DFT results

fluorine-terminated m-ZrO2(-111) with a F surface density of 18.0 nm⁻², reaction Zr(CH3)2* + F* + CH4(g) → Zr(CH3)3* + HF(g) at a top Zr atom (originally bonded to 6 F; already out on the surface, 6.4 Å from its lattice site), rebuilt surface structure, A_cell = 1.33 nm² | RPBE//r²SCAN+rVV10 (remark: not checked against measurements; includes a rearrangement of the surface; the last uptake includes an O atom's return to its site; the surface has many rebuilt forms, and lower ones may exist; the surface is metastable, as it has a lower form) | ligand uptake energy (negative = exothermic): 1.47 eV
surface-fluorinated rutile-type SnO2(110) with an areal F density of 9.3 nm⁻², reaction Sn(dmae)2* + F* + Hdmae(g) → Sn(dmae)3* + HF(g) (dmae = 2-dimethylaminoethoxide) at a top Sn atom (originally bonded to 5 O and 1 F), surface area of 1.29 nm² per cell | HSE06-D3(BJ)//r²SCAN+rVV10 (remark: not checked against measurements; a ligand is more a radical than an anion; a state may be metastable; crowded by its periodic images; its electronic state is in doubt; sensitive to the slab's thickness) | ligand uptake energy (negative = exothermic): -0.47 eV
ScF3(100) at its sixfold site, reaction Sc* + F* + Si(CH3)3(OCH3)(g) → Sc(OCH3)* + SiF(CH3)3(g) at a top Sc atom (originally bonded to 6 F), 1.62 nm² cell | ωB97M-V//r²SCAN+rVV10 (remark: not checked against measurements) | ligand uptake energy (negative = exothermic): -0.25 eV
fluorinated alpha-Al2O3(0001), 10.2 F/nm², reaction Al(dmae)2* + F* + Hdmae(g) → Al(dmae)3* + HF(g) (dmae = 2-dimethylaminoethoxide) at a top Al atom (originally bonded to 3 F and 3 O), rebuilt surface structure, A_cell = 1.37 nm² | r²SCAN+rVV10 (remark: not checked against measurements; the surface has many rebuilt forms, and lower ones may exist) | ligand uptake energy (negative = exothermic): -0.19 eV
β-ZrF4(100) with one added ZrF4 unit, reaction Zr* + F* + CH3COOH(g) → Zr(CH3COO)* + HF(g) at the added Zr atom (originally bonded to 6 F), surface area of 1.54 nm² per cell | r²SCAN+rVV10 (remark: not checked against measurements) | ligand uptake energy (negative = exothermic): -0.61 eV
(110) NiF2, reaction Ni* + F* + H(Me2amd)(g) → Ni(Me2amd)* + HF(g) (Me2amd = N,N'-dimethylacetamidinate) at a top Ni atom (originally bonded to 5 F), surface area of 1.20 nm² per cell | RPBE//r²SCAN+rVV10 (remark: not checked against measurements) | ligand uptake energy (negative = exothermic): 0.09 eV
(111) SrF2, reaction Sr* + F* + Ga(NMe2)3(g) → Sr(NMe2)* + GaF(NMe2)2(g) at a top Sr atom (originally bonded to 7 F), surface area of 1.29 nm² per cell | r²SCAN+rVV10 (remark: not checked against measurements) | ligand uptake energy (negative = exothermic): 1.49 eV
HfF4(100) with one added HfF4 unit, reaction HfH* + F* + H2(g) → HfH2* + HF(g) at the added Hf atom (originally bonded to 6 F), 1.52 nm² cell | ωB97M-V//r²SCAN+rVV10 (remark: not checked against measurements) | ligand uptake energy (negative = exothermic): 2.08 eV